Computed values

compound, case, functional, remark, result
gas-phase reaction ZnCp2 + H2O → ZnCp(OH) + CpH, -, ωB97M-V//PBE0-D3(BJ), not checked against measurements; the barrier from the reactants' complex may be much higher, "ΔH^‡ at 298 K for one step, referenced to isolated reactants 23.6 kJ/mol; one-step Gibbs free energy barrier at 298 K and 1 bar relative to the separated reactants 73 kJ/mol; one-step Gibbs free energy barrier at 500 K and 1 bar relative to the separated reactants 106 kJ/mol; one-step Gibbs free energy barrier at 700 K and 1 bar relative to the separated reactants 139 kJ/mol"
gas-phase oxidative addition of HCl to Ir(Me-amd)(CO)2 to give IrH(Me-amd)Cl(CO)2, "Me-amd: N,N'-dimethylacetamidinate", r²SCAN-D4//ωB97X-D3(BJ), the same calculation in ωB97M-V missed its lab check on activation energies, "Δ‡H at 298 K (singlet PES, referenced to separated reactants) 23.0 kJ/mol"
the gas-phase reaction Al(CH3CH(CH2)CH3)2(acac) → Al(CH3CH(CH2)CH3)(acac)(CH3) + CH3CHCH2, acac: acetylacetonate, RPBE//PBE0-D3(BJ), the same calculation in ωB97M-V missed its lab check on main-group barriers, activation enthalpy at 298 K (one step) 224.3 kJ/mol
gas-phase oxidative addition CuCp + NH3 → CuH(NH2)Cp, -, PW6B95-D3(BJ)//ωB97X-D3(BJ), the same calculation in ωB97M-V missed its lab check on activation energies, "Δ‡H at 298 K (triplet PES, referenced to separated reactants) 224.1 kJ/mol"